Computed values

| compound | space group | case | theory | remark | result |
|---|---|---|---|---|---|
| SiO2 on 4H-SiC(11-20) | - | O vacancy (charge 0; 2.2 Å into the amorphous SiO2 from the interface; nearest its centre are Si at 1.4 Å, Si at 1.5 Å and O at 2.3 Å) in a stack | PBEsol on HSE06 geometries | atoms' shifts narrowly missed their lab check; one small model of the interface | defect-induced initial-state C 1s core-level shift for one atom 3.9 Å from the defect center 0.08 eV; defect-induced initial-state Si 2p core-level shift for one atom 3.9 Å from the defect center 0.13 eV |
| clean GaSb(110) surface | - | reaction In (adatom) + Ga (top layer) → In (top layer) + Ga (adatom) (incorporation of an adatom), cell cross-section 1.58 nm² parallel to the surface | r²SCAN+rVV10 | includes a rearrangement of the surface | bond length averaged over the In adatom's bonds to the host lattice 3.13 Å |
| NF3 adsorbed on fluorinated anatase TiO2(101), with 5.2 terminal F and 5.2 bridging F per nm² | - | molecular adsorption, coverage 0.86 nm⁻² | r²SCAN+rVV10 | - | sum of the net atomic Bader charges over the adsorbate 0.00 e; vacuum level shift ΔE_vac due to adsorption 0.03 eV |
| ZnMgO2 | Pmc21 | platinum interstitial (Pt_{i}), alloy with ordered site occupancies | r²SCAN | the spin is unsure; a lower state may be missing; this charge state isn't settled | μ_Pt in the PAW sphere at defect charge state q = +1 0.62 Bohr magnetons |
| 2×1 reconstruction of clean Si0.5Ge0.5(001) | - | band of the bend of SiH bonded to two Ge and Si (the lower in wavenumber of 2 such; one mode per cell) at the reacting site after the step BH3(g) → BH2* + H* (at the two atoms of one dimer (bare Si and bare Si)), cell covering 2.5 square nanometres | r²SCAN+rVV10 | the product may have lower forms | harmonic frequency ω 567 cm-1; harmonic frequency with H replaced by D 436 cm-1 |
| InAlP2 | P-4m2 | interstitial Si | r²SCAN | the spin is unsure; a lower state may be missing | unpaired electron number in the q = +3 state 1; unpaired electron number in the q = +2 state 0.0; unpaired electron number in the q = 0 state 0.0; unpaired electron number in the q = -1 state 1; unpaired electron number in the q = -2 state 0.0; μ_Si in the PAW sphere at defect charge state q = +3 0.14 Bohr magnetons |
| α-AlF3(01-12) at its sixfold site | - | reaction Al(acac)* + 2 F* → Al vacancy + AlF2(acac)(g) at a top Al atom (originally bonded to 6 F), 1.92 nm² cell | RPBE//r²SCAN+rVV10 | not checked against measurements | ΔE_des of the etch product 2.67 eV |
| monoclinic ZrO2 | - | gallium-for-zirconium substitution next to a scandium-for-zirconium substitution (Ga_{Zr}–Sc_{Zr}), charge -1, spin 1/2, about C1 symmetry, nucleus: Sc with 7 O at 2.06 to 2.29 Å, part of the defect, 2.29 Å from the atom with the most spin | HSE | transition-metal guests' couplings missed their lab check; this charge is never the stable one | ⁴⁵Sc principal hyperfine coupling constant (smallest in magnitude) -10.1 MHz; ⁴⁵Sc A-tensor principal component of intermediate magnitude -11.0 MHz; largest-magnitude principal ⁴⁵Sc HFCC -11.2 MHz; core spin-polarisation part of the isotropic HFCC of scandium-45 1.08 MHz |
| interstitial Rh in amorphous AlN | - | q = +1 e, Fermi level in mid-gap, arithmetic mean over the global-minimum sites of the cells | HSE06 on r²SCAN geometries | not checked against measurements; a learned potential made the glass; the glass settled further in some cells | solution energy relative to a free rhodium atom -2.96 eV |
| OH-terminated amorphous InGaZnO4 (6.9 OH nm⁻²) | - | band of the O-H stretch of weakly hydrogen-bonded OH bonded to Ga (one mode per cell) at the reacting site after the step O-HfCl3* + H2O → O-HfCl2(OH)* + HCl (earlier: HfCl4 binds at O-H and loses Cl as HCl), cell covering 1.2 square nanometres | r²SCAN+rVV10 | such values missed their lab check in r2SCAN+rVV10; one small patch, and a learned potential made the glass; other bonds also changed, which the equation doesn't show; the product may have lower forms; rough for a hydrogen-bonded group | ν_anh (Morse estimate) 3499 cm-1 |
| amorphous In-Ga-Zn oxide (In:Ga:Zn = 1:3:2) | - | Ga atom (bonded to 5 O; to 4 O without the defect; 2.87 Å from the defect) at interstitial H (charge -1; as a hydroxyl; nearest metals Ga at 2.5 Å, Zn at 2.5 Å, Zn at 2.6 Å, Ga at 2.7 Å and In at 2.9 Å) | LAK on r²SCAN geometries | such values missed their lab check; a learned potential made the glass; metals trap two of the electrons, and in HSE06 such forms are almost never as stable as charge +1; includes a lasting rearrangement of the glass | ⁷¹Ga NMR quadrupolar coupling parameter C_Q 11.5 MHz |
| As DB with three Ga back bonds near the HfO2/(110) GaAs interface | - | 1.2 Å into the GaAs from interface 2, the lower (110) face of GaAs against HfO2, total charge 0, reaction: As• + H2O → As-OH + H | HSE | one path at one site in one model; the released atom ends up bonded, not free; an end point may not be fully relaxed; more than one step, with one saddle converged; not checked against measurements | relative energy of the transition state (zero: separated neutral dangling bond and H2O gas molecule) 1.75 eV |
| elementary step CCC* → C2* + C* on the Al/Cu-terminated (101) surface of θ-CuAl2 | - | - | harmonic transition-state theory on RPBE//rev-vdW-DF2 | the surface itself rearranges | log₁₀ of the forward rate constant k_f (s⁻¹) at 200 °C -3.0; log₁₀ of the forward rate constant k_f (s⁻¹) at 300 °C -0.2; log₁₀ of the forward rate constant k_f (s⁻¹) at 400 °C 1.8; log10 of the reverse reaction rate per site in s⁻¹ at unit coverages and 300 °C 5.7 |
| MnCl2 (10-14) | - | top Mn atom (originally bonded to 5 Cl) carrying 2 CH3CN, simulation cell with a 1.58 nm² cross-section parallel to the surface | r²SCAN+rVV10 | a state may be metastable | Bader charge on Mn 1.50 e; total Bader charge of the ligands 0.06 e; Mn atom outward displacement 0.31 Å; shortest bond distance from the Mn atom to the surface 2.44 Å; N_b(Mn–surface), remaining 4 |
| wurtzite AlN | - | antimony-for-nitrogen substitution (Sb_{N}), spin magnetic moments of 0 and 1 μB in charge states +4 and +3, respectively, metastable in charge state +3 | HSE | one charge is never the lowest (negative U); the spin is unsure; an unsure charge correction | ΔQ (+4/+3) 5.71 amu^½ Å; peak atomic displacement for the +4/+3 charge-state pair 0.44 Å |
| hydroxyl-covered (0001) face of alpha-Al2O3 with 15.3 bridged OH groups/nm² | - | band of the bend of CH bonded to two C and Ru (mixed with the skeletal bend at CH bonded to two C and Ru; the 5th highest in wavenumber of 7 such; 3 modes per cell) at the reacting site after the step Ru(chd)(CO)3 → Ru(chd)(CO)2* + CO (chd = 1,3-cyclohexadiene), cell covering 1.4 square nanometres | r²SCAN+rVV10 | such values missed their lab check in r2SCAN+rVV10; the product may have lower forms | intensity-weighted average harmonic wavenumber 1019 cm-1 |